fluorinated monoclinic HfO2(001), with 7.6 bridging F per nm², then modified (added HF: 0.9 per nm²), recoil ejection of HfF3 from the surface, kick along the outward normal to the group HfF3 as a whole with ligands that it shared with its neighbours, which has 4 Hf-O and 2 F-Hf bonds to the surface and whose Hf lies 1.74 Å below the highest atom, 1.06 nm² cell at 0 K, one trajectory after a recoil of 11.89 eV, the departing fragment being the kicked atoms with any ligands that hung on them, less any that have broken away / r2SCAN molecular dynamics (remark: may be off, as the trajectory didn't conserve energy well) / sphere-integrated spin magnetization of the escaping fragment at 218.21 fs 0.00 μB / sphere-integrated spin magnetization of the escaping fragment at 300.71 fs 0.00 μB / sphere-integrated spin magnetization of the escaping fragment at 419.23 fs 0.00 μB